DFT results

When an O vacancy near the interface of amorphous HfO2 on amorphous InGaZn4O7 (1.8 Å into the amorphous HfO2 from interface 1) is calculated with r²SCAN (remark: one site in one model; shallow levels aren't counted; the defect moves or rebonds away from this site; a lower structure may be missing), the stable charge state across the a-InGaZn$_4$O$_7$ band gap is 2 e.